monoclinic ordered InP0.375As0.125Sb0.5 [Pm], As(Sb)^0 (site 1 of 4), 32-atom cell; PBEsol; computed energy gap between occupied and unoccupied states 0.000 eV
rhombohedral O4V2Zn [R3m], Va(O)^0 (site 2 of 4), 28-atom cell; HSE06; computed energy gap between occupied and unoccupied states 1.526 eV; total magnetic moment per cell 16 μ_B; maximum site-projected spin moment 1.925 μ_B
monoclinic ordered InP0.125As0.75Sb0.125 [Cm]; HSE06; computed energy gap between occupied and unoccupied states 0.159 eV
rhombohedral AlBa2O6Ru [R-3m], v(O)^0 (site 2 of 2), 40-atom cell; HSE12s (remark: not the ground state); computed energy gap between occupied and unoccupied states 0.408 eV; total magnetic moment per cell 10 μ_B; maximum site-projected spin moment 1.914 μ_B
monoclinic In3Sc2Te6Y [C2/m], Pb(In) (site 2 of 2), 1 in 9; LDA; computed energy gap between occupied and unoccupied states 0.000 eV
trigonal HfPtS2Se2 [P-3m1], Sb(Se), 1 in 8; rev-vdW-DF2 (remark: doubtful: the moment doesn't fit the electron count, so bands are partly filled on this k-mesh); computed energy gap between occupied and unoccupied states 0.000 eV
orthorhombic AlGa2GeIn3Sb5 [Fmm2], middle pair; optB86b-vdW; computed energy gap between occupied and unoccupied states 0.000 eV
B3 beryllium sulphide, Ir(Be), 1 in 27; MGGAC; computed energy gap between occupied and unoccupied states 1.010 eV
tetradymite-type Sb2SeTe2 [R-3m], As(Sb), 12.5% As; vdW-DF2; computed energy gap between occupied and unoccupied states 0.190 eV
tetragonal Fe4Si3Ti [P4/mmm]; r2SCAN; computed energy gap between occupied and unoccupied states 0.165 eV
KAgRuF6 [P312], neutral K interstitial, 27-atom cell; HSE06; computed energy gap between occupied and unoccupied states 0.000 eV; total magnetic moment per cell 5 μ_B; maximum site-projected spin moment 1.177 μ_B
triclinic AlGa5PSb5 [P1], Se(Sb) (site 5 of 5), 1 in 10; PBEsol; computed energy gap between occupied and unoccupied states 0.000 eV
rhombohedral Mn3S2Sn2 [R-3m], v(Mn)^0, 28-atom cell; HSE06 (remark: doubtful: the moment doesn't fit the electron count, so bands are partly filled on this k-mesh); computed energy gap between occupied and unoccupied states 0.000 eV; total magnetic moment per cell 34 μ_B; maximum site-projected spin moment 3.364 μ_B
monoclinic Ge5Ru3Y2 [C2/c], In(Ge) (4-fold site), 1 in 20; SOGGA11; computed energy gap between occupied and unoccupied states 0.000 eV
trigonal ordered Ga0.625Al0.375Te0.375Se0.625 [P3m1], Fe(Ga) (site 4 of 5), 1 in 15; rVV10 (remark: doubtful: the moment doesn't fit the electron count, so bands are partly filled on this k-mesh); computed energy gap between occupied and unoccupied states 0.000 eV
MgVO3 [Cmcm], Zn substituting for V, 25% Zn; HSE06; computed energy gap between occupied and unoccupied states 2.506 eV; total magnetic moment per cell 1 μ_B; maximum site-projected spin moment 0.775 μ_B
stannite-type CdCu2SnTe4; HSE06; computed energy gap between occupied and unoccupied states 0.688 eV
orthorhombic BaCaSb2Zn [Cmc21], v(Zn)^0, 30-atom cell; HSE06; computed energy gap between occupied and unoccupied states 0.000 eV
monoclinic ordered Ga0.75Al0.25As [P21]; SCAN+rVV10; computed energy gap between occupied and unoccupied states 0.000 eV
monoclinic Al2In5P4Sb3 [Cm]; HSE06; computed energy gap between occupied and unoccupied states 0.156 eV
pyrite-type PdN2 [Pa-3], Sn substituting for Pd, 1 in 16; HSE06; computed energy gap between occupied and unoccupied states 0.000 eV
K2As3 [Fmmm], neutral As vacancy (site 1 of 2), 30-atom cell; M08-HX; computed energy gap between occupied and unoccupied states 1.988 eV; total magnetic moment per cell 1 μ_B; maximum site-projected spin moment 0.184 μ_B
orthorhombic ordered Sn0.375Si0.625 [Pmm2], F(i)^0, 32-atom cell; HSE06; computed energy gap between occupied and unoccupied states 0.000 eV
Ga5Al2As5Sb2 [P1], Hg substituting for Ga (site 1 of 5), 1 in 10; optB86b-vdW; computed energy gap between occupied and unoccupied states 0.000 eV
monoclinic palladium pyrophosphate (Pd2P2O7) [C2/c], Cu(Pd) (site 2 of 2), 1 in 8; PBEsol; computed energy gap between occupied and unoccupied states 0.240 eV
Mg2MnCl6, S substituting for Cl (next to 1 Mg and 2 Mn) in a sheet, 1 in 18; PBEsol (remark: doubtful); computed energy gap between occupied and unoccupied states 0.022 eV
β-MoSi2 [P6222], Sn substituting for Si, 16.7% Sn; LMBJ; computed energy gap between occupied and unoccupied states 0.000 eV
trigonal AlAsIn2Sb2 [P3m1], Si(Al) (next to 4 Sb), 12.5% Si; HSE06; computed energy gap between occupied and unoccupied states 0.000 eV
kesterite-type Cu2GeTe4Zn; HSE06; computed energy gap between occupied and unoccupied states 0.552 eV
chalcopyrite silver indium diselenide, S(Se), 1 in 20; LDA (remark: doubtful: the k-points may have missed a band edge, or a crossing of bands); computed energy gap between occupied and unoccupied states 0.109 eV
trigonal HfS6TiZr [P3m1], Sb(S) (site 6 of 6), 1 in 24; HSE06+D3(BJ) (remark: doubtful: the run may have ended in a false, metastable or unconverged electronic or spin state); computed energy gap between occupied and unoccupied states 0.000 eV; total magnetic moment per cell 0.000 μ_B; maximum site-projected spin moment 0.000 μ_B
triclinic BaBi2F12 [P-1], O(F) (site 4 of 6), 1 in 24; rVV10; computed energy gap between occupied and unoccupied states 1.005 eV